According to rev-vdW-DF2 with HSE06 band edges, S incorporated on the Te sublattice in tellurantimony (antimony tritelluride) (6c site, 3 antimony neighbours, average distance 3.00 Å, chemical potentials fixed at the pure-element values) (remark: an unsure finite-size correction; not checked against measurements) has a formation energy with Fermi level in mid gap of -0.05 eV and a most stable charge with Fermi level in mid gap of 0.00 e. At the rev-vdW-DF2 with HSE06 band edges level, a Ni interstitial defect in monoclinic ordered Ga0.125Al0.875N in Cm (atomically ordered alloy, each species in equilibrium with its pure elemental phase) (remark: a lower state may be missing; not checked against measurements) shows a formation energy with Fermi level in mid gap of 4.89 eV and a most stable charge with Fermi level in mid gap of 0.00 e. According to hybrid DFT (HSE06), a Ti interstitial defect in monoclinic tungstic oxide (WO3) in P21/c (Δμ_i = 0 for all elements, relative to the elemental phases) (remark: a lower state may be missing; a hybrid suits this metal reservoir poorly; not checked against measurements) has a formation energy with Fermi level in mid gap of -8.70 eV, a most stable charge with Fermi level in mid gap of 4 e, a formation energy with Fermi level at valence band top (charge +4) of -14.93 eV and a formation energy with Fermi level at valence band top (charge +3) of -12.00 eV. At the hybrid DFT (HSE06) level, a Na interstitial defect in tetragonal zirconium oxide (ZrO2) in P42/nmc (Δμ_i = 0 for all elements, relative to the elemental phases) (remark: a lower state may be missing; not checked against measurements) shows a formation energy with Fermi level in mid gap of 1.23 eV, a most stable charge with Fermi level in mid gap of 1 e, a formation energy with Fermi level at valence band top (charge +1) of -1.64 eV and a formation energy with Fermi level at valence band top (charge 0) of 3.88 eV. At the r²SCAN+rVV10 with HSE06 band edges level, Re incorporated on the In sublattice in indium monoarsenide (InAs) (Δμ_i = 0 for all elements, relative to the elemental phases) (remark: not checked against measurements) shows a formation energy with Fermi level in mid gap of 3.02 eV and a most stable charge with Fermi level in mid gap of 1 e. At the r²SCAN with HSE06 band edges level, C incorporated on the Si sublattice in zinc-blende Ge0.5Si0.5 (Δμ_i = 0 for all elements, relative to the elemental phases) (remark: not checked against measurements) shows a formation energy with Fermi level in mid gap of 2.40 eV and a most stable charge with Fermi level in mid gap of 0.00 e. At the hybrid DFT (HSE06) level, Fe incorporated on the Al sublattice in rhombohedral aluminum trifluoride (Δμ_i = 0 for all elements, relative to the elemental phases) (remark: a hybrid suits this metal reservoir poorly; not checked against measurements) shows a formation energy with Fermi level in mid gap of 4.49 eV, a most stable charge with Fermi level in mid gap of 0.00 e, a formation energy with Fermi level at valence band top (charge +2) of 3.45 eV, a formation energy with Fermi level at valence band top (charge +1) of 3.53 eV, a formation energy with Fermi level at valence band top (charge 0) of 4.49 eV and a formation energy with Fermi level at valence band top (charge -1) of 11.01 eV. According to rev-vdW-DF2 with HSE06 band edges, a W interstitial defect in gallium monoarsenide (GaAs) (Δμ_i = 0 for all elements, relative to the elemental phases) (remark: a lower state may be missing; not checked against measurements) has a formation energy with Fermi level in mid gap of 4.95 eV and a most stable charge with Fermi level in mid gap of 1 e. According to rev-vdW-DF2 with HSE06 band edges, Fe on Si's site in diamond cubic Si in Fd-3m (with the pure elements as reservoirs) (remark: not checked against measurements) has a formation energy with Fermi level in mid gap of 2.26 eV and a most stable charge with Fermi level in mid gap of -1 e. At the r²SCAN with HSE06 band edges level, a Na interstitial defect in orthorhombic silicon carbodiimide nitride (Si2CN4) in Aea2 (Δμ_i = 0 for all elements, relative to the elemental phases) (remark: a lower state may be missing; not checked against measurements) shows a formation energy with Fermi level in mid gap of -0.75 eV and a most stable charge with Fermi level in mid gap of 1 e. According to hybrid DFT (HSE06), a P interstitial defect in alpha-trisilicon tetranitride in P31c (Δμ_i = 0 for all elements, relative to the elemental phases) (remark: a lower state may be missing; not checked against measurements) has a formation energy with Fermi level in mid gap of 5.29 eV, a most stable charge with Fermi level in mid gap of 0.00 e, a formation energy with Fermi level at valence band top (charge +3) of 0.16 eV, a formation energy with Fermi level at valence band top (charge +2) of 0.93 eV, a formation energy with Fermi level at valence band top (charge +1) of 2.74 eV and a formation energy with Fermi level at valence band top (charge 0) of 5.29 eV. At the hybrid DFT (HSE06) level, Fe incorporated on the Al sublattice in monoclinic YAl3N4 in Cm (ordered alloy, Wyckoff position 2a, coordinated by 4 N at an average distance of 1.96 Å, chemical potentials referenced to the elemental phases) (remark: a hybrid suits this metal reservoir poorly; not checked against measurements) shows a formation energy with Fermi level in mid gap of 2.43 eV, a most stable charge with Fermi level in mid gap of 0.00 e, a formation energy with Fermi level at valence band top (charge +2) of 1.99 eV, a formation energy with Fermi level at valence band top (charge +1) of 2.15 eV, a formation energy with Fermi level at valence band top (charge 0) of 2.43 eV and a formation energy with Fermi level at valence band top (charge -1) of 4.74 eV. At the rev-vdW-DF2 with HSE06 band edges level, Ag incorporated on the Pb sublattice in orthorhombic lead zirconium oxide (4h site, 8 O neighbours, average bond length 2.73 Å, reservoirs at the elemental standard states) (remark: not checked against measurements) shows a formation energy with Fermi level in mid gap of 1.84 eV and a most stable charge with Fermi level in mid gap of -1 e. According to hybrid DFT (HSE06), As on In's site in zinc-blende InP in F-43m (with the pure elements as reservoirs) (remark: not checked against measurements) has a formation energy with Fermi level in mid gap of 2.21 eV, a most stable charge with Fermi level in mid gap of 1 e, a formation energy with Fermi level at valence band top (charge +2) of 0.90 eV, a formation energy with Fermi level at valence band top (charge +1) of 1.50 eV and a formation energy with Fermi level at valence band top (charge 0) of 2.40 eV. According to rev-vdW-DF2 with HSE06 band edges, Te incorporated on the Sb sublattice in indium monoantimonide (InSb) (Δμ_i = 0 for all elements, relative to the elemental phases) (remark: an unsure finite-size correction; not checked against measurements) has a formation energy with Fermi level in mid gap of -0.49 eV and a most stable charge with Fermi level in mid gap of 1 e. According to rev-vdW-DF2 with HSE06 band edges, a C interstitial defect in β-moly disilicide (Δμ_i = 0 for all elements, relative to the elemental phases) (remark: an unsure finite-size correction; a lower state may be missing; not checked against measurements) has a formation energy with Fermi level in mid gap of 4.37 eV and a most stable charge with Fermi level in mid gap of -2 e. At the rev-vdW-DF2 with HSE06 band edges level, a Cl interstitial defect in germanium (Ge) (Δμ_i = 0 for all elements, relative to the elemental phases) (remark: an unsure finite-size correction; a lower state may be missing; not checked against measurements) shows a formation energy with Fermi level in mid gap of 1.61 eV and a most stable charge with Fermi level in mid gap of 1 e. At the hybrid DFT (HSE06) level, interstitial Cl in InAl7N8 in Cm (an ordered alloy, with the pure elements as reservoirs) (remark: a lower state may be missing; not converged with the cell's size; not checked against measurements) shows a formation energy with Fermi level in mid gap of 5.20 eV, a most stable charge with Fermi level in mid gap of 1 e, a formation energy with Fermi level at valence band top (charge +1) of 2.93 eV, a formation energy with Fermi level at valence band top (charge 0) of 5.98 eV and a formation energy with Fermi level at valence band top (charge -1) of 9.12 eV. According to r²SCAN with HSE06 band edges, Ni incorporated on the Cu sublattice in cuprite dicopper oxide (Δμ_i = 0 for all elements, relative to the elemental phases) (remark: not checked against measurements) has a formation energy with Fermi level in mid gap of 0.37 eV and a most stable charge with Fermi level in mid gap of 0.00 e. At the r²SCAN with HSE06 band edges level, a Ti interstitial defect in sinoite (disilicon dinitride oxide) (Δμ_i = 0 for all elements, relative to the elemental phases) (remark: a lower state may be missing; an unsure finite-size correction; not checked against measurements) shows a formation energy with Fermi level in mid gap of 2.35 eV and a most stable charge with Fermi level in mid gap of 2 e. At the hybrid DFT (HSE06) level, Ta incorporated on the C sublattice in 4H-carborundum in P63mc (substitutional 2a site bonded to 4 Si, mean bond length at the site 1.89 Å, atoms exchanged with the pure elemental phases) (remark: a hybrid suits this metal reservoir poorly; not checked against measurements) shows a formation energy with Fermi level in mid gap of 8.63 eV, a most stable charge with Fermi level in mid gap of 1 e, a formation energy with Fermi level at valence band top (charge +3) of 5.38 eV, a formation energy with Fermi level at valence band top (charge +2) of 5.78 eV, a formation energy with Fermi level at valence band top (charge +1) of 7.06 eV and a formation energy with Fermi level at valence band top (charge 0) of 9.49 eV. At the rev-vdW-DF2 with HSE06 band edges level, a W interstitial defect in orthorhombic ordered Hf0.5Zr0.5O2 in Cmmm (Δμ_i = 0 for all elements, relative to the elemental phases) (remark: a lower state may be missing; not checked against measurements) shows a formation energy with Fermi level in mid gap of 2.84 eV and a most stable charge with Fermi level in mid gap of 3 e. At the r²SCAN with HSE06 band edges level, Ta incorporated on the Zn sublattice in zinc monoselenide (ZnSe) (Δμ_i = 0 for all elements, relative to the elemental phases) (remark: not checked against measurements) shows a formation energy with Fermi level in mid gap of 2.22 eV and a most stable charge with Fermi level in mid gap of 1 e. According to r²SCAN with HSE06 band edges, Ir incorporated on the Y sublattice in cubic yttrium(III) oxide (substitutional 8a site bonded to 6 O, mean bond length at the site 2.28 Å, atoms exchanged with the pure elemental phases) (remark: not checked against measurements) has a formation energy with Fermi level in mid gap of 9.09 eV and a most stable charge with Fermi level in mid gap of 0.00 e. At the rev-vdW-DF2 with HSE06 band edges level, Sb incorporated on the Ge sublattice in rutile germanium oxide in P42/mnm (Δμ_i = 0 for all elements, relative to the elemental phases) (remark: not checked against measurements) shows a formation energy with Fermi level in mid gap of 1.17 eV and a most stable charge with Fermi level in mid gap of 1 e. At the r²SCAN with HSE06 band edges level, B incorporated on the Al sublattice in sapphire (aluminium oxide) (Δμ_i = 0 for all elements, relative to the elemental phases) (remark: not checked against measurements) shows a formation energy with Fermi level in mid gap of 3.66 eV and a most stable charge with Fermi level in mid gap of 0.00 e. According to rev-vdW-DF2 with HSE06 band edges, Ru incorporated on the Al sublattice in aluminium arsenide (AlAs) (Δμ_i = 0 for all elements, relative to the elemental phases) (remark: not checked against measurements) has a formation energy with Fermi level in mid gap of 3.00 eV and a most stable charge with Fermi level in mid gap of 1 e. According to hybrid DFT (HSE06), Hf incorporated on the B sublattice in zinc-blende boron nitride (Δμ_i = 0 for all elements, relative to the elemental phases) (remark: a hybrid suits this metal reservoir poorly; not checked against measurements) has a formation energy with Fermi level in mid gap of 8.36 eV, a most stable charge with Fermi level in mid gap of 1 e, a formation energy with Fermi level at valence band top (charge +1) of 5.46 eV and a formation energy with Fermi level at valence band top (charge 0) of 10.57 eV. According to r²SCAN with HSE06 band edges, Ti incorporated on the B sublattice in monoclinic Al7BN8 in Cm (atomically ordered alloy, each species in equilibrium with its pure elemental phase) (remark: not converged with the cell's size; not checked against measurements) has a formation energy with Fermi level in mid gap of -2.58 eV and a most stable charge with Fermi level in mid gap of 1 e. At the rev-vdW-DF2 with HSE06 band edges level, interstitial C in zinc-blende GaSb in F-43m (with the pure elements as reservoirs) (remark: an unsure finite-size correction; a lower state may be missing; not converged with the cell's size; not checked against measurements) shows a formation energy with Fermi level in mid gap of 4.22 eV and a most stable charge with Fermi level in mid gap of 0.00 e. According to hybrid DFT (HSE06), Zr incorporated on the Al sublattice in aluminium nitride (AlN) (Δμ_i = 0 for all elements, relative to the elemental phases) (remark: a hybrid suits this metal reservoir poorly; not checked against measurements) has a formation energy with Fermi level in mid gap of 0.90 eV, a most stable charge with Fermi level in mid gap of 1 e, a formation energy with Fermi level at valence band top (charge +1) of -1.90 eV, a formation energy with Fermi level at valence band top (charge 0) of 2.67 eV and a formation energy with Fermi level at valence band top (charge -1) of 7.88 eV. According to r²SCAN with HSE06 band edges, Ru on Ti's site in tetragonal BaTiO3 in P4mm (with the pure elements as reservoirs) (remark: the perfect host is probably unstable at 0 K; not checked against measurements) has a formation energy with Fermi level in mid gap of 6.44 eV and a most stable charge with Fermi level in mid gap of 1 e.